V6IrAu in Pm-3 by DFT-HSE06 → density of states within about 0.4 eV of the Fermi level 0.772 states/eV per atom, shear modulus (Hill average) 114.7 GPa, Young's modulus (Hill average) 295.8 GPa, elastic constant C11 455.4 GPa, elastic constant C12 124.5 GPa, elastic constant C44 89.36 GPa